Simulation summary

| formula | space group | method | result |
|---|---|---|---|
| tetragonal Ag1 K1 Po1 | P4/nmm | r²SCAN+rVV10 | average K Bader charge 0.76 e; average Ag Bader charge 0.04 e; average Po Bader charge -0.81 e |
| orthorhombic Au1 K1 S1 | Cmcm | r²SCAN+rVV10 | average K Bader charge 0.82 e; average Au Bader charge -0.06 e; average S Bader charge -0.76 e |
| tetragonal N2 Ni1 Ra2 | I4/mmm | r2SCAN | average Ra Bader charge 1.42 e; average Ni Bader charge 0.27 e; average N Bader charge -1.56 e |
| orthorhombic Ca1 Ga1 Ir1 Sn1 | Amm2 | r2SCAN | average Ca Bader charge 1.39 e; average Ir Bader charge -1.62 e; average Ga Bader charge 0.17 e; average Sn Bader charge 0.06 e |
| Sr2GeO4 | Fddd | r2SCAN | average Sr Bader charge 1.63 e; average Ge Bader charge 2.38 e; average O Bader charge -1.41 e |
| tetragonal Fe1 Mn1 Zn2 | I4/mmm | r2SCAN | average Mn Bader charge 0.39 e; average Fe Bader charge 0.00 e; average Zn Bader charge -0.20 e |
| monoclinic Fe3 Hf1 P2 | C2/m | r2SCAN | average Hf Bader charge 1.76 e; average Fe Bader charge 0.14 e; average P Bader charge -1.10 e |
| monoclinic Au1 Cl3 Pb1 | P21/c | r²SCAN+rVV10 | average Pb Bader charge 1.32 e; average Au Bader charge 0.33 e; average Cl Bader charge -0.55 e |
| orthorhombic Cr1 Nb1 Ni6 | Pmm2 | r2SCAN | average Nb Bader charge 1.27 e; average Cr Bader charge 0.87 e; average Ni Bader charge -0.36 e |
| monoclinic Mo2 Ni1 Rh6 | C2/m | r2SCAN | average Mo Bader charge 1.00 e; average Ni Bader charge -0.03 e; average Rh Bader charge -0.33 e |
| monoclinic I6 K5 Na1 | C2/m | r²SCAN+rVV10 | average K Bader charge 0.82 e; average Na Bader charge 0.88 e; average I Bader charge -0.83 e |
| monoclinic I1 Pt1 Te2 | C2/m | r²SCAN+rVV10 | average Pt Bader charge -0.52 e; average Te Bader charge 0.42 e; average I Bader charge -0.32 e |